Calculated properties

| crystal | symmetry | experiment | theory | remark | E_f [eV per atom] |
|---|---|---|---|---|---|
| Ag2 As1 Na1 P1 Sc1 | P321 | - | LDA | doubtful: it includes the strain energy of another functional's geometry | -0.55 |
| Mg1 O1 | - | formation enthalpy -3.118 eV/atom (298 K, microcrystal) | LAK | doubtful: it includes the strain energy of another functional's geometry | -3.02 |